Computed values

Crystal & Case & Functional & Δz of GeHSiCl₃ at 178.99 fs [Å] \\
\hline
Si0.5Ge0.5(100)-(2×1), with one H on each dimer atom, then modified (added HCl: 3.3 per nm²) & recoil ejection of GeHSiCl3 from the surface, kick along the outward normal to the group GeHSiCl3 as a whole, which has 1 Ge-Ge and 1 Ge-Si bonds to the surface and whose Ge lies 3.46 Å below the highest atom, 1.22 nm² cell at 0 K, one trajectory after a recoil of 9.963 eV & r2SCAN molecular dynamics & 3.53 \\